DFT results

PBEsol run on Y2SSe2 (Cmcm), Sb substituting for S, 1 in 6 (remark: doubtful) finished: total spin moment m_s of the cell = 0.333 μB, maximum atom-resolved spin moment = 0.104 μB
PBEsol run on RbCu₂Br₃ (No. 63), S at the Br position (4-fold site), 1 of 12 replaced finished: total spin moment m_s of the cell = 0.998 μB, maximum atom-resolved spin moment = 0.137 μB
GAM run on AgZn₃GaS₅ (No. 1), In at the Zn position (site 4 of 6), 1 of 12 replaced (remark: doubtful: the moment doesn't fit the electron count, so bands are partly filled on this k-mesh) finished: total spin moment m_s of the cell = 0.887 μB, maximum atom-resolved spin moment = 0.283 μB
r2SCAN+rVV10 run on β-Y₂Si₂O₇ (No. 12), W at the Y position, 1 of 6 replaced finished: total spin moment m_s of the cell = 3 μB, maximum atom-resolved spin moment = 1.727 μB
PBEsol run on ZrSHBr, neutral Br vacancy in a sheet, 48-atom cell finished: total spin moment m_s of the cell = 1 μB, maximum atom-resolved spin moment = 0.075 μB
vdW-DF run on trirutile-type MgBi₂O₆, Li at the Bi position, 1 of 8 replaced finished: total spin moment m_s of the cell = 4 μB, maximum atom-resolved spin moment = 0.656 μB
r²SCAN run on benitoite-type BaSi₄O₉, Be at the Si position (4-fold site), 1 of 8 replaced finished: total spin moment m_s of the cell = 2 μB, maximum atom-resolved spin moment = 0.662 μB
HSE06 run on rutile VO₂ (No. 136), Se at the O position, 6.25% Se substitution finished: total spin moment m_s of the cell = 6 μB, maximum atom-resolved spin moment = 1.185 μB